Computed values

crystal & space group & system & measured & functional & remark & result \\
\hline
Hf2ZrS6 (hafnium zirconium sulfide) & C2/m & ultrathin sheet, number of layers: 2 & - & DFT-PBE & - & electron affinity 5.40 eV \\
Tl2Ti2AsPSe10 & Cm & - & - & rev-vdW-DF2 & - & volume 27.5 Å³/atom \\
TaWTe2S2 & - & sheet & - & LDA+SOC & - & density of states within about 0.4 eV of the Fermi level 0.515 states/eV per atom \\
Mg2SnGeO6 & R3 & Bi replacing Ge (Bi_{Ge}), site fraction 1/4 & - & DFT-PBE & - & theoretical widest gap near the Fermi level 1.341 eV; theoretical gap between filled and empty levels 0.053 eV \\
ordered CdS0.5Se0.5(100) surface & P4/nmm & t_film = 8.0 Å & - & DFT-r2SCAN & - & ionization energy 5.60 eV \\
GeSSe & - & neutral Ge monovacancy (V_{Ge}) in a sheet, supercell of 36 atoms at an in-plane biaxial strain of -1% & - & DFT (LDA) & doubtful & net spin moment of the cell 0.006 μB \\
Fe-Co-Ni compound FeCo2Ni2 & C2/m & - & - & DFT-PBE & doubtful: it includes the strain energy of another functional's geometry & energy of formation 0.01 eV/atom \\
YLuTa2O8 (yttrium lutetium tantalum oxide) & C2 & neutral Lu on the Ta site (Lu_{Ta}) (site 1 of 2), 24 atoms per supercell, pure elements as reference & - & DFT-PBE & - & defect formation energy 3.94 eV \\
Ge3Si3C & Cm & neutral Si monovacancy (V_{Si}) (site 6 of 6), 28 atoms per supercell, pure elements as reference & - & DFT-PBEsol & - & defect formation energy 1.77 eV \\
Hf2TiNiSi4 (hafnium titanium nickel silicide) & Pm & - & - & DFT (LDA) & - & density of states within about 0.4 eV of the Fermi level 0.534 states/eV per atom \\
ordered Cd0.5Mg0.5Te(11-20) surface & P3m1 & t_film = 9.3 Å & - & DFT-PBE & - & mean distance to the nearest neighbour 2.783 Å; distance between the film's outermost nuclei 7.465 Å; shortest distance between two atoms 2.744 Å \\
B1 YN(110) surface & - & t_film = 8.7 Å & bulk YN (Fm-3m): band gap 1.5 eV & DFT-PBEsol & - & theoretical band gap 0.00 eV \\
1T-SnSe2 & P-3m1 & ultrathin sheet, number of layers: 2 & SnSe2 (P-3m1): electron affinity 5.18 eV (n-type) & DFT (LDA) & - & electron affinity 5.55 eV \\
Ba3TiFe2O9 & P-3m1 & neutral O vacancy (site 2 of 3), 30-atom cell & - & DFT-PBEsol & doubtful & net spin moment of the cell 15.99 μB; largest spin moment on one atom 3.615 μB \\
GeSe2(110) surface & I-42d & t_film = 6.4 Å & bulk GeSe2 (amorphous): optical gap 2.1 eV (298 K) & HSE06@PBE & - & theoretical band gap 2.13 eV \\
Ge3Si & Pmn21 & - & - & DFT-PBE & doubtful: it includes the strain energy of another functional's geometry & energy of formation 0.03 eV/atom \\